DFT results

Crystal & Space group & Theory & Density of states within about 0.2 eV of the Fermi energy [states/eV per atom] \\
\hline
Bi2TiSb & #36 & SCAN & 0.514 \\